Calculated properties

* an extra Ni atom in amorphous Ta2O5, charge 0, mean over cells' lowest sites: DFT-r2SCAN (remark: this method missed its lab check; a learned potential made the glass) shortest interatomic distance from Ni 1.85 Å
* an extra O atom in amorphous Ti60Ni40, mean over cells, no tunneling: PBEsol + harmonic transition-state theory on rescaled r²SCAN geometries and vibrations (remark: not checked against measurements; for H in metallic glasses such barriers are mostly above the measured ones; a learned potential made the glass; may be off by several orders of magnitude) base-10 logarithm of the diffusivity in m²/s at 25 °C -43.9, base-10 logarithm of the diffusivity in m²/s at 100 °C -36.4, base-10 logarithm of the diffusivity in m²/s at 400 °C -23.1
* a-InGaZnO (In:Ga:Zn = 4:1:1), O atom (bonded to 2 In and 1 Zn; 2.39 Å from the defect) at an O vacancy holding one H (charge -1; as H on metal; the missing O was bonded to 4 In; nearest metals In at 1.8 Å, In at 2.1 Å, In at 2.5 Å, In at 2.5 Å and Ga at 3.4 Å): LAK on r²SCAN geometries (remark: such values missed their lab check; a learned potential made the glass; it may ionize in a larger cell; metals trap two of the electrons, and in HSE06 such forms are almost never as stable as charge +1) C_Q (e²qQ/h) of ¹⁷O 5.21 MHz
* the product complex of the gas-phase ligand exchange Sc(N(CH3)2)3 + Zn(C2H5)2 → Sc(N(CH3)2)2(C2H5) + Zn(N(CH3)2)(C2H5), singlet: PW6B95-D3(BJ)//ωB97X-D3(BJ) (remark: not checked against measurements) 298 K enthalpy referenced to the isolated reactants -118.2 kJ/mol
* orthorhombic PbZrO₃, point defect Cᵢ: r²SCAN with HSE06 band edges (remark: a lower state may be missing; the host's gap is unsure) charge-state transition level (+4/-2) referenced to the VBM 2.47 eV, charge-state transition level (+4/-2) under the CBM 1.38 eV
* baddeleyite (ZrO₂), Sr(Zr)–Ta(Zr) complex, charge 0, spin 1/2, about C1 symmetry, nucleus: Zr with 7 O at 2.03 to 2.47 Å, 2.04 Å from the atom with the most spin: DFT-HSE06 (remark: this charge is never the stable one; the isotropic part is numerically unsure by about 3 MHz; the isotropic part lacks core polarization) ⁹¹Zr hyperfine interaction tensor eigenvalue closest to zero 13.4 MHz, A(⁹¹Zr) principal value (middle in magnitude) 14.6 MHz, A(⁹¹Zr) principal value (largest in magnitude) 16.4 MHz
* amorphous In-Ga oxide (In:Ga = 1:1), O atom (neighbours Ga at 1.88 Å (which has 4 O), Ga at 1.98 Å (5 O), In at 2.20 Å (5 O), In at 2.61 Å (5 O); 2.25 Å from the defect) at an O vacancy (charge 0; the missing O was bonded to 3 In and 1 Ga; nearest metals In at 1.7 Å, In at 2.0 Å, In at 2.4 Å, Ga at 2.4 Å and Ga at 3.4 Å), 1 eV broadening, energy scale calibrated to ZnO's measured peak: r²SCAN with half a core hole (remark: such values missed their lab check; a learned potential made the glass) leading-edge position of the O K-edge XAS at σ_abs = 0.25 Mb 531.20 eV, center of gravity of the O K-edge absorption from 528 to 548 eV 538.52 eV, oxygen K-edge absorption peak energy (1st of 4 peaks) 532.2 eV, O K-edge photoabsorption peak location (no. 2 of 4) 535.2 eV, position of the 3rd of 4 oxygen K-edge X-ray absorption peaks 538.2 eV, X-ray absorption peak energy Ep (O K edge, 4th of 4 peaks) 539.7 eV
* peroxyacetic acid/HF oxidation of the Si-Si bond in the silicon cluster model SiF₃-SiH₃, in water, +3 explicit H2O, [preassociated etchant] = 1 M, stepwise oxidation: r²SCAN-D4/SMD//B3LYP-D4 (remark: this method missed its lab check; the change with temperature is unreliable) log10 of the Eyring rate constant per bond (s⁻¹) at 80 °C and 1 M preassociated etchant 8.1
* CH₃CH₂CH₂CH₃* → CH₃CH₂CH₂CH₂* + H* on Si-terminated HfSi(210) (b < c < a): RPBE//rev-vdW-DF2 transition-state energy relative to the gas-phase reactant 1.44 eV
* Al(CH3)2Cl adsorbed on Al-terminated Al3Ti(110) precovered with 3.6 N(CH3)2 per nm², 1.4 nm² cell: RPBE//rev-vdW-DF2 (remark: the same calculation in rev-vdW-DF2 missed its lab check on clean surfaces; an adsorbed state may be short-lived) surface binding energy of the adsorbate, Eb (negative if bound) 0.26 eV
* α-cristobalite SiO₂(101) with 4.9 Q³ silanols/nm², W atom (in Cl3H2NW; bonded to N and 3 Cl, and to 2 O of the surface) of the adsorbed product of the step O-WCl4* + NH3 → O-WCl3(NH2)* + HCl (earlier: WCl5 binds at O-H and loses Cl as HCl), adsorbate coverage of 0.61 per nm²: HSE06 ΔSCF on r²SCAN+rVV10 geometries (remark: not checked against measurements; the product may have lower forms; about the mean of a spin-split line; less sure for a transition metal in a compound) W 4f7/2 BE shift from W with 6 bonded F neighbors in WF₆ vapor -5.54 eV
* HCl* → Cl* + H* bond scission on Si-terminated PtSi (011), axes labelled b < a < c, pre-covered with 10.1 F nm⁻², simulation cell of 1.58 nm² in the surface plane: harmonic transition-state theory on RPBE//rev-vdW-DF2 (remark: the layer has a lower arrangement that the search missed; the barrier may be far too high, as the path may not begin at the reactant's lowest pose; the surface itself rearranges; counts from the reactant's rearranged layer; the top may be too high, as its layer is in a higher form than the reactant's; may include a further rebuilding of the surface; the saddle is mainly another motion than the bond's breaking) log10 of the reactive sticking probability at 300 °C, assuming no blocking by the layer -11.7
* 4H-SiC, S(C)–Cᵢ complex, at the h site of C, total magnetic moment 0 μ_B for q = 0 and 1 μ_B for q = -1: DFT-r2SCAN (remark: it has rearranged away from the named sites; from an extrapolated curve; such barriers missed their lab check, and real ones can be far lower) Marcus-theory energy barrier to electron capture, initial charge 0 0.07 eV, Marcus barrier height for hole trapping at the defect with charge -1 2.40 eV
* gas-phase reaction WCl5 + Si(OSiH3)3 → WCl4 + SiCl(OSiH3)3, second reactant: a molecular model of an E′ centre, which is a threefold Si with an unpaired electron; surface modeled: silica: r²SCAN-D4//ωB97X-D3(BJ) (remark: not checked against measurements; strong spin-orbit coupling is left out) 298 K reaction enthalpy -215.8 kJ/mol
* sapphire (Al₂O₃), Mg(Al)–Si(Al) complex, ground-state configuration in each charge state: DD-r²SCAN (remark: its two charges lie on unlike sites or axes; not checked against measurements) charge-state transition level (+1/0) referenced to the VBM 1.34 eV, pressure derivative of the (+1/0) level position above the valence-band maximum -12 meV/GPa, linear pressure coefficient of E_CBM − ε(+1/0) 62 meV/GPa
* bare tetragonal SrTiO3(001), SrO-ended, ordered monolayer of the sulfonic acid C6H6O3S (R-SO3H → RSO3* + H*, R = phenyl, H* on a surface anion), 4.95 molecules/nm², 3 per cell: rev-vdW-DF2 (remark: includes a rearrangement of the surface) average number of bonds between adsorbate and surface, Nb 3.33 per molecule, mean O_ads–Sr_surf bond length 2.59 Å
* glassy Zr₂Al₂O₇, one Ar atom: transition-state theory on r²SCAN on r²SCAN+rVV10 geometries (remark: not checked against measurements; a learned potential made the glass; uncertain by an order of magnitude or more; a real film may be far more permeable; in some cells a lower path may be missing, or one of the path's saddles is unconfirmed, so the barrier may be too low) median log10 gas permeability over 5 cells (mol·m⁻¹·s⁻¹·Pa⁻¹, dilute limit, 25 °C) -113.9, median log10 gas permeability over 5 cells (mol·m⁻¹·s⁻¹·Pa⁻¹, dilute limit, 200 °C) -77.1, median log10 gas permeability over 5 cells (mol·m⁻¹·s⁻¹·Pa⁻¹, dilute limit, 400 °C) -58.5
* Mo [Im3̄m], arsenic atoms randomly occupying molybdenum lattice sites, 3.0 for every 100 atomic sites of the perfect crystal: DFT-PBEsol r.m.s. atomic displacement √⟨u²⟩ relative to the lattice sites 0.02 Å, maximum principal strain across cells, referenced to the volume-matched perfect crystal, with an uncertainty of up to 2 percentage points 0.1 %
* a parallel bilayer of WSi2N4 sliding from AbBcBbA BcCaCcB to AbBcBbA CaAbAaC stacking, under a vertical pressure of 2 GPa, sites lettered from the bottom, anions in capitals: rev-vdW-DF2 (remark: not checked against measurements) shear domain wall energy (Frenkel-Kontorova model) 1.986 eV/nm, energy per unit length of a tensile strain soliton (FK model) 3.309 eV/nm, width of a tensile stacking boundary according to the Frenkel-Kontorova model 9.78 nm
* α-GeSe [Pnma], point defect Bi(Ge): DFT-HSE06 nearest-neighbor Bi-Se distance (charge state +1) 2.72 Å, bismuth displacement from the lattice site in the +1 charge state 0.16 Å, nearest-neighbor Bi-Se distance (charge state -1) 2.74 Å, bismuth displacement from the lattice site in the -1 charge state 0.88 Å
* CoAl [Pm-3m], free-standing 1.74 nm diameter [110] nanowire, 84 atoms per repeat, as Al42Co42, 300 K, current along the wire: RPBE on rescaled PBEsol geometries (remark: not checked against measurements) ballistic conductance Gb with EF shifted by -0.2 eV 10.8 G₀, ballistic conductance Gb with EF shifted by -0.1 eV 11.2 G₀, ballistic conductance Gb with EF shifted by +0.1 eV 9.24 G₀, ballistic conductance Gb with EF shifted by +0.2 eV 10.9 G₀
* the reaction cyclo[C(O)CHCH2CHCHCHCHCH]* → cyclo[C(O)CCH2CHCHCHCHCH]* + H* on Rh(100): optB88-vdW//rev-vdW-DF2 (remark: the same calculation in rev-vdW-DF2 missed its lab check) activation barrier relative to the adsorbed reactant 1.13 eV
* VSi₂ [P6₂22], substrate-free layer, 2.32 nm thick, parallel to the (0001) plane, thickness of 11 atomic planes: DFT-r2SCAN (remark: this method missed its lab check on elements' work functions; magnetic here, unlike the bulk, perhaps spuriously) work function Φ 4.04 eV
* clean platinum (111) surface, ordered monolayer of the amine C10H6F17N (R-NH2 → RNH2*, R = 1H,1H,2H,2H-perfluorodecyl), 3.75 molecules/nm², 1 per cell: optB88-vdW on rev-vdW-DF2 geometries (remark: this kind of calculation missed its lab check; such changes were mostly too negative; noisy by about 0.05 eV) work function shift relative to the uncoated surface -2.07 eV
* elementary step Si(CH₃)₂(N(C(CH₃)(NCH₃))(CH₃))(ads) → Me-amd(ads) + Si(CH₃)₂(ads) on the Co(0001) surface, Me-amd: N,N'-dimethylacetamidinate: optB88-vdW//rev-vdW-DF2 (remark: the same calculation in rev-vdW-DF2 missed its lab check) activation barrier relative to the adsorbed reactant 0.30 eV
* amorphous Ga-Zn-O with Ga:Zn = 2:1, Zn atom (with a share of the trapped electrons; neighbours O at 1.99, 2.06 and 2.12 Å; nearest metal Zn at 2.38 Å; 4.31 Å from the defect) at interstitial H (charge -1; as a hydroxyl; nearest metals Ga at 2.4 Å, Zn at 2.6 Å, Zn at 2.7 Å, Zn at 3.1 Å and Ga at 3.2 Å): LAK on r²SCAN geometries (remark: such values missed their lab check; a learned potential made the glass; metals trap two of the electrons) nuclear quadrupole coupling constant C_Q of ⁶⁷Zn -14.2 MHz, EFG asymmetry parameter η 0.29
* the transition state in the aqueous cleavage of the Ge-H bond of Ge(SiH3)3-H (a cluster model of SiGe) by HF2⁻ with NH4⁺, 3 further explicit waters, etchant at 1 mol/L, its parts already together, direct path with no adduct; at this point: 2 Ge-F bonds form, Ge-H breaks and H transfer: B3LYP-D4/C-PCM Ge–H distance to the leaving group 1.966 Å, magnitude of the imaginary frequency ν‡ 525 cm⁻¹
* gas-phase protolysis MoO2(acac)2 + HCOOH → MoO2(HCOO)(acac) + Hacac, Hacac: acetylacetone (enol), acac: acetylacetonate: ωB97X-D3(BJ) Mo-O distance (new bond, first product) 2.05 Å, Mayer bond order of the first product's new molybdenum–oxygen bond 0.95, Hirshfeld atomic charge of molybdenum in product 1 0.95 e, H–O internuclear separation for the new bond in the second-listed product 1.01 Å, Mayer bond order of the second product's new hydrogen–oxygen bond 0.86
* gaseous Sb(OH), name: hydroxoantimony: binary-encounter-Bethe (BEB) theory on G0W0 levels//ωB97X-D3(BJ) (remark: not checked against measurements) Maxwellian EII rate coefficient at kT_e = 2 eV 5.4e-16 m³/s, Maxwellian EII rate coefficient at kT_e = 3 eV 3.1e-15 m³/s, Maxwellian EII rate coefficient at kT_e = 5 eV 1.5e-14 m³/s, Maxwellian EII rate coefficient at kT_e = 10 eV 6.1e-14 m³/s
* monoclinic HfO₂, Ti(Hf)–Nᵢ complex, spin state with total moment 0 μB for defect charge +3 and 1 μB for defect charge +2, metastable form of the defect at charge +3: DD-r²SCAN (remark: such values missed their lab check) relaxation energy in charge state +3, from the equilibrium geometry of charge state +2 1.41 eV, dimensionless Huang–Rhys coupling constant S for the defect relaxing in charge state +3 from its charge +2 geometry 31, effective phonon energy ħΩ in charge state +3, along the +3/+2 configuration coordinate 40 meV, relaxation energy in charge state +2, from the equilibrium geometry of charge state +3 1.49 eV, dimensionless Huang–Rhys coupling constant S for the defect relaxing in charge state +2 from its charge +3 geometry 34, effective phonon energy ħΩ in charge state +2, along the +3/+2 configuration coordinate 39 meV
* diamond(100)(2×1) with a single H on every dimer atom, etch step (*C)2(*CH)CH + H2O(g) → (*C)2(*CH)C(OH) + H2(g) (H2O replacing H), periodic slab with a lateral area of 1.01 nm²: transition-state theory on r²SCAN+rVV10 (remark: this method missed its lab check on barriers) log10 reaction rate (s⁻¹ per free site, from gas, 1 Torr, 25 °C) -64.3, log10 reaction rate (s⁻¹ per free site, from gas, 1 Torr, 250 °C) -34.6, log10 reaction rate (s⁻¹ per free site, from gas, 1 Torr, 600 °C) -18.5, log base 10 of the per-second reaction rate constant of the adsorbed species at 25 °C -58.5
* uncoated NiAl(110) substrate, ordered monolayer of the alcohol C8H18O (R-OH → RO* + ½ H2, R = octyl), 4.33 molecules/nm², 1 per cell: optB88-vdW on rev-vdW-DF2 geometries (remark: not checked against measurements; noisy by about 0.05 eV) WF of the uncoated surface 4.89 eV